Computed values

crystal & symmetry & theory & remark & calculated energy gap [eV] \\
\hline
Fe$_{6}$GaMg & P4/mmm, #123 & HSE12s & doubtful: it relaxed to a cell whose proportions differ from the given one's by over 8% & 0.00 \\